According to HSE06, monoclinic Sc8K7SbSe18 (C2/m, no. 12) has a computed E_gap of 0.5 eV.
According to r2SCAN, Cu15V9O32 (C2/m) has a highest magnetic moment on any atom of 1.51 μB, a magnetization of 0.08 T, an unsigned degree of spin polarisation at E_F of 100 % and a lowest energy among non-FM spin configurations, referenced to FM of -5 meV per magnetic atom.
According to r2SCAN+U, UTaO5 (Pbcm) has a bulk modulus K of 186 GPa.
At the r2SCAN level, rhombohedral Ti3Cu3O8 (R-3m, no. 166) shows a bulk modulus K of 131 GPa.
At the r2SCAN level, hexagonal InPt2Th (P63/mmc, no. 194) shows a net magnetic moment μ of 0.0 μB/atom.
According to r2SCAN+rVV10, GaRhTe3 (R3m) has a computed E_gap of 0.2 eV.
According to r2SCAN, hexagonal La5Ge3 (P63/mcm, no. 193) has a cell volume per atom of 31 Å^3/atom.
At the r2SCAN+rVV10 level, the (001) face of tetragonal LiRbSe (P4/nmm, no. 129) shows an ionization potential of 2.6 eV.
According to PBEsol, cubic Hf2Al2O7 (Fd-3m, no. 227) has a bulk modulus K of 244 GPa.
According to r2SCAN+rVV10, tetragonal ZrSr3O5 (P4/mbm, no. 127) has an E_form of -3.3 eV per atom.
At the r2SCAN level, hexagonal B7O3N5 (P-6m2, no. 187) shows a net magnetic moment μ of 0.0 μB/atom.
According to r2SCAN+rVV10, Ca3Sn2Se2S3 (I4/mmm) has a density of 4.12 g/cm³, a formation energy with respect to competing phases of 66 meV atom⁻¹ and a cohesive energy E_c of 4.44 eV per atom.
According to r2SCAN+rVV10, monoclinic Nb5ZnS12 (P2/c, no. 13) has a density of 4.23 g/cm³, a formation energy with respect to competing phases of 132 meV atom⁻¹ and a cohesive energy E_c of 5.04 eV per atom.
According to BEEF-vdW, on RPBE's structures, the (103) face of tetragonal AlGa2Ti3 (P4/mmm, no. 123) (slab: large) has a H adsorption energy (BEEF-vdW) of -0.76 eV, a N adsorption energy (BEEF-vdW) of -1.94 eV and an E_ads(H) − E_ads(N) (BEEF-vdW) of 1.18 eV.
At the r2SCAN level, the (113) face of tetragonal Zn2PtNi5 (P-4m2, no. 115) shows a WF of 4.7 eV.
At the r2SCAN level, the (01-15) face of rhombohedral ZrIn7Lu27N35 (R3, no. 146) shows a specific surface energy of 2.3 J/m².